Calculated properties

1. interstitial Ru in amorphous TiSi2O6, ground-state site in each structural model, averaged over models: HSE06 on r²SCAN geometries (remark: not checked against measurements; a learned potential made the glass; an electronic state is unsure) (0/−) acceptor level above the valence band 4.60 eV
2. formation of Co(PF3)4* and H* from CoH(PF3)4* on the Co/Si-terminated CoSi(100) slab at an initial coverage of 14.1 Si* per nm², 1.56 nm² of surface per periodic cell: harmonic transition-state theory on RPBE//rev-vdW-DF2 (remark: the surface itself rearranges; may be too fast, as any rise to the separated fragments isn't counted) log10 of the reaction probability per gas-surface collision at 300 °C -10.5
3. rutile SnO2, Zn substitutional on Sn next to a N substitutional on O (ZnSn–NO), charge 0, spin 1/2, about C1 symmetry, nucleus: N with 1 O at 1.34 Å and 2 Sn at 2.16 to 2.17 Å, part of the defect and with the most spin: PBEsol on HSE06 geometries ¹⁴N isotropic hyperfine coupling constant 20.4 MHz, ¹⁴N anisotropic hyperfine constant b (A∥ = a + 2b) 31.2 MHz, spin density integrated over the atom's Voronoi cell 0.611 electrons
4. amorphous InGaO_x (In/Ga = 2/1), O atom (neighbours Ga at 2.01 Å (which has 6 O), In at 2.07 Å (6 O), In at 2.11 Å (6 O)), pristine, quenched model 3, 1 eV broadening, energies calibrated against the measured ZnO peak: r²SCAN with a full core hole (remark: not checked against measurements; a learned potential made the glass) O K-edge XANES peak height (absolute cross section, peak 1 of 2) 0.79 Mb, O K-edge XAS intensity at the top of peak 2 of 2 (as a cross section) 0.93 Mb
5. hexagonal TaN (space group P-6m2, hexagonal), freestanding 1.3-nm-thick (0001)-oriented thin film, 9 atomic layers, Ta-terminated on both sides, ordered N adlayer of 6.7 atoms/nm² on the top surface, T = 300 K, transport along [1-100]: PBEsol on rescaled r²SCAN geometries (remark: not checked against measurements; a slightly lower magnetic state may exist) ballistic conductance divided by width (Gb/W) 7.32 G₀/nm, ballistic Landauer conductance per cross-sectional area G/A 0.439 ×10¹⁵ S/m², ballistic G/A as a fraction of the bulk value 9.46, (σ/τ)/(σ/τ)_bulk at equal constant τ 8.27
6. amorphous In-Ga-Zn oxide (In:Ga:Zn = 1:4:1), Zn atom (bonded to 5 O; 3.68 Å from the defect) at an O vacancy holding one H (charge -1; as H on metal; the missing O was bonded to 3 Ga and 1 Zn; nearest metals Ga at 1.5 Å, Ga at 1.8 Å, Zn at 2.2 Å, Ga at 2.4 Å and Zn at 3.4 Å): LAK on r²SCAN geometries (remark: such values missed their lab check; a learned potential made the glass; it may ionize in a larger cell; metals trap two of the electrons, and in HSE06 such forms are almost never as stable as charge +1) C_Q(⁶⁷Zn) 18.9 MHz
7. gas-phase dissociative ionization e⁻ + SnCl2(OiPr) → SnCl2⁺ + OiPr + 2 e⁻: CCSD(T)//ωB97X-D3(BJ) (remark: not checked against measurements) thermochemical threshold Eth(0 K) 11.49 eV
8. gas-phase ligand exchange between SnH(CH3)3 and BH3 to form SnH2(CH3)2 and BH2CH3: ωB97X-D3(BJ) ΔrS(298 K, 1 bar) 19.8 J/(mol K), change in zero-point energy on reaction 1.1 kJ/mol
9. heterobilayer of HfSSe over SnS2, stacked AbC BaC, with atomic planes S, Hf, Se from the bottom up in the upper layer, anion positions in capital letters, lowest plane first, strained to remove the lattice mismatch: r²SCAN+rVV10 (remark: not checked against measurements) valence band edge Ev at the zone centre relative to the vacuum above the top surface -6.119 eV, layer-projected weight of the valence band maximum (VBM) on layer 1 from the bottom 0.00 %, layer-projected weight of the valence band maximum (VBM) on layer 2 from the bottom 100 %, CBM energy at the M point referenced to the top-surface vacuum level -5.242 eV, CBM weight on layer 1 from the bottom 99 %, CBM weight on layer 2 from the bottom 1 %
10. a single Nb adatom at a B step (with a triangular microfacet) of Al(111): DFT (PBEsol) (remark: the adatom is metastable, as it's lower once it enters or rearranges the surface; the adatom is partly embedded, or the surface buckles under it) step attachment energy at the ascending step edge, relative to the terrace (negative if bound to the step) -1.545 eV
11. shorted parallel-plate capacitor made of (0001)-oriented WZ Al0.75Y0.25N and (111)-oriented, carbon-terminated TaC electrodes, film thickness 8 cation planes, less abundant cation ordered in zigzag chains, rock-salt-structured TaC strained in-plane to match the film, atomically sharp interfaces, single-domain state: TASK on r²SCAN+rVV10 geometries (remark: the same calculation in r2SCAN+rVV10 missed its lab check; the electrode is strained by up to 6.2%; includes any change in the interface's bonding) electron barrier change ΔΦn upon polarization switching (away from the electrode minus toward it) -1.06 eV
12. (Al_Mg)_2(Li_Mg)_2 in rock-salt MgO, 16-f.u. cell, most favorable arrangement found, cell and ions relaxed, space group P4/mmm, referred to pseudo-cubic axes a ≤ b ≤ c: DFT (PBEsol) (remark: the same calculation in r2SCAN+rVV10 missed its lab check) soft-mode frequency along the a axis 186 1/cm, frequency of the soft mode polarized along b 211 1/cm, soft-mode wavenumber along c 211 1/cm, soft-mode share of the a-axis lattice permittivity 0.60, soft-mode share of the b-axis lattice permittivity 0.31, relative weight of the soft mode in the phonon part of the permittivity (E ∥ c) 0.31
13. hydroxylated monoclinic ZrO2(001), with 7.5 bridging OH per nm², C atom (in C9H17N2Zr; bonded to H, 2 C and Zr; one of 5 alike) of the adsorbed product of the step O-H* + ZrCp(NMe2)3 → O-Zr(C5H5)(NMe2)2* + HNMe2, coverage 0.93 per nm²: r²SCAN on r²SCAN+rVV10 geometries (remark: the product may have lower forms) ground-state QTAIM charge of C -0.10 e, Bader charge on core-ionised C, counting the hole's positive charge -1.29 e, ΔN_Bader of the adsorbate (core-hole state minus ground state, overestimates charge transfer) 0.18, initial-state C 1s CLS range over like atoms (max − min) 0.11 eV
14. luzonite Ga3AlAs4 (space group P-43m), Rh on Ga's site, an ordered alloy: hybrid DFT (HSE06) nearest-neighbour Rh–As distance, charge state +2 2.37 angstrom, off-centre displacement of the Rh atom at charge +2 0.02 angstrom, nearest-neighbour Rh–As distance, charge state +1 2.39 angstrom, off-centre displacement of the Rh atom at charge +1 0.10 angstrom, nearest-neighbour Rh–As distance, charge state -2 2.40 angstrom, off-centre displacement of the Rh atom at charge -2 0.21 angstrom
15. amorphous InZnO_x (In/Zn = 1/5), O atom (bonded to 4 Zn; 2.92 Å from the defect) at an O vacancy holding one H (charge -1; as H on metal; the missing O was bonded to 1 In and 3 Zn; nearest metals Zn at 1.9 Å, Zn at 2.0 Å, Zn at 2.1 Å, In at 2.6 Å and Zn at 3.1 Å): DFT (r2SCAN) (remark: not checked against measurements; a learned potential made the glass; metals trap two of the electrons, and in HSE06 such forms are almost never as stable as charge +1; without the cell's charged background, about 0.2 eV higher per unit of positive charge; with the core hole its sign may differ) ΔEB(O 1s, initial state) with respect to the pristine-film O average -0.17 eV, initial-state chemical shift of the O 1s XPS binding energy from the same atom's defect-free value -0.10 eV
16. the aqueous cleavage of the Ge-O bond of Ge(SiH3)3-OH (a cluster model of SiGe) by OH⁻, 3 further explicit waters, etchant at 1 mol/L, associative path: ωB97M-V/SMD//B3LYP-D4 (remark: this method missed its lab check) ΔG‡ at 25 °C (maximum rise in G from the reactants or any prior minimum) 28.9 kJ/mol, decadic logarithm of the Eyring–Polanyi rate per bond in s⁻¹ at 25 °C with etchant at 1 mol dm⁻³ 7.7, log k2 (Eyring, per bond, k2 in M⁻¹ s⁻¹, 25 °C, infinite dilution) 7.7